First-principles data

r²SCAN+D3(BJ) predicts that C14H14Cl2ZnN2O in P-1 (remark: doubtful) has a CBM effective mass of 5.87 mₑ.

DFT (PBEsol) gives CsBrF6 (cesium hexafluorobromate(V)) in R-3m (+3% [0001] uniaxial strain) (remark: doubtful) a CBM effective mass of 2.69 mₑ.

DFT-LDA gives C6H4F8N2O6 in P-1 (at 2 GPa) (remark: doubtful) a CBM effective mass of 6.06 mₑ.

rVV10 predicts that C8H6S2 in P2_1/c (-0.75% [001] uniaxial strain) has a CBM effective mass of 2.67 mₑ.

HISS gives C4H10Cl2N10Zn in C2/c (pressure: 16 GPa) a CBM effective mass of 2.49 mₑ.

r2SCAN meta-GGA gives Ag4Y3SbO4S4 in I4mm a CBM effective mass of 0.55 mₑ.

r2SCAN meta-GGA predicts that Sc3B2N5 in I-4m2 has a CBM effective mass of 0.68 mₑ.

DFT (PBEsol) predicts that YIn3AlN5 in Imm2 (constrained to the ScIn3AlN5 lattice) has a CBM effective mass of 0.11 mₑ.

SG4 predicts that PbSi4O9 in C2 (remark: doubtful) has a CBM effective mass of 1.43 mₑ.

DFT (PBEsol) gives In2O3 (diindium trioxide) in Cmc2_1 (+3% biaxial strain parallel to (001)) a CBM effective mass of 0.26 mₑ. Measurements on unstrained In2O3 (cubic, Ia-3) find an electron mass of 0.3 m_e.

DFT (PBEsol) predicts that Rb2LiAuH6 in I4/mmm has a CBM effective mass of 0.85 mₑ.

DFT (PBEsol) gives BeMgO2 in I-42d a CBM effective mass of 0.40 mₑ.

r2SCAN meta-GGA predicts that Lu2CoCuO6 in R-3 (remark: doubtful) has a CBM effective mass of 7.60 mₑ.

MS-PBEl gives Pb5SnS5Se in Pm (remark: doubtful: the gap is so narrow that the bands may be inverted) a CBM effective mass of 0.20 mₑ.

WC predicts that zinc-blende BeS in F-43m (+1.5% biaxial strain in the (111) plane, other dimensions held) has a CBM effective mass of 0.37 mₑ.

r2SCAN meta-GGA gives BaLa2MgS5 in I4/mcm (-1% [110] uniaxial strain) a CBM effective mass of 0.54 mₑ.

GAM gives K2Ga2As3 in P2_1/c (+0.75% [100] uniaxial strain) a CBM effective mass of 0.16 mₑ.

TASK predicts that MgLu2SiO6 in R-3 has a CBM effective mass of 1.26 mₑ.

TASK gives Sr3AsClBr2 in P4/mmm (-0.5% biaxial strain parallel to (001)) a CBM effective mass of 0.44 mₑ.

PBEsol+D3(BJ) predicts that C14H18Ag2Cl4N2 in C2/m (remark: doubtful) has a CBM effective mass of 1.65 mₑ.

rSCAN predicts that MgZnTe2O8 in P2 has a CBM effective mass of 0.32 mₑ.

r2SCAN meta-GGA predicts that La2Zr2O7 (lanthanum zirconium oxide) in C2/m (+1.5% biaxial strain parallel to (001)) has a CBM effective mass of 0.54 mₑ.

DFT (PBEsol) gives GaAl5SbAs5 in Pmm2 a CBM effective mass of 0.19 mₑ.

MGGAC gives CdAg2C2O6 in P-3 a CBM effective mass of 0.54 mₑ.